The reaction MoO2(acac)2 → C10H13MoO6* + H* (by C-H scission, on the surface's metal atoms; MoO2(acac)2 = bis(acetylacetonato)dioxomolybdenum) at a full inhibitor layer of butanethiol (bound by BuSH → C4H9S* + ½ H2; 5.6 per nm²) on clean (100) surface of TiN (1.78 nm² supercell) was studied in optB88-vdW//r2SCAN+rVV10 (remark: not checked against measurements; from a constrained structure, not a true saddle; its electronic state is in doubt; the reference layer relaxed to a lower form), where its ΔE‡ (from the adsorbed state) equals 4.29 eV.